Task: estimate the r2SCAN+rVV10//rev-vdW-DF2 result for the reaction MoCp(CO)2(NO)* + O* → Mo(CO)2(NO)* + cyclo[CH(O)CHCHCHCH]* on Mo(110) precovered with 4.6 O per nm² (1.75 nm² cell) (remark: the same calculation in rev-vdW-DF2 missed its lab check on clean surfaces' barriers; only an estimate, as no saddle converged; further bonds break past the saddle).
Answer: activation barrier from the separately adsorbed reactants 4.79 eV